Calculated properties

Compound; Symmetry; Functional; Bulk elastic modulus [GPa]
hexagonal Zr6GaBi2; P-62m; GGA-PBEsol; 112
tetragonal Au2ZnAt4; I-42m; GGA-PBEsol; 18
monoclinic Au8Ag3; C2/m; GGA-PBEsol; 159
monoclinic Ba3HfZr2P6; C2/m; GGA-PBEsol; 77